## AuPd2Cs2 [#166]
r2SCAN+rVV10 results
remark: the magnetic order is undecided
net magnetic moment: 0.1 μB/atom